First-principles data

| Compound | Case | Method | net spin population on the first reactant fragment |
|---|---|---|---|
| the product complex of the gas-phase ligand exchange ReF6 + Zn(C2H5)2 → Re(C2H5)F5 + Zn(C2H5)F | doublet | ωB97X-D3(BJ) | 1.01 |